* strontium osmium oxide Sr7Os4O19 (space group C2/m), recoil-free γ-ray resonance absorption by osmium-189: r2SCAN meta-GGA mean IS (rel. to Ir-189 source) -0.97 mm/s
* Ba3Si4P6 (space group P21/m): r2SCAN meta-GGA modulus of rigidity 34.5 GPa, Young's modulus E 85.7 GPa, Poisson's ratio 0.24, volumetric mass density 3.72 g/cm^3, bulk modulus B 53.9 GPa, A^U 0.47